DFT results

When H2 adsorbed on a full inhibitor layer of butylamine (bound by BuNH2 → C4H10N* + ½ H2; 5.6 per nm²) on bare TiN(100) (1.78 nm² cell) is calculated with RPBE//r2SCAN+rVV10 (remark: r2SCAN+rVV10 missed its lab check on layers' densities and losses), the energy of molecular adsorption, with negative values meaning bound is 0.23 eV. We ran HSE06-D3(BJ)//r2SCAN+rVV10 on bis(cyclopentadienyl)nickel adsorbed on amorphous SiO2 with a methylated surface, used as a model of SiOCH, having 2.8 Si-CH3 and 1.4 OH per square nanometer (simulation cell cross-section 1.45 nm²) (remark: not checked against measurements; one patch of a glass that a learned potential made; the slab may have a lower form) and found that its energy of molecular adsorption, with negative values meaning bound is -0.70 eV.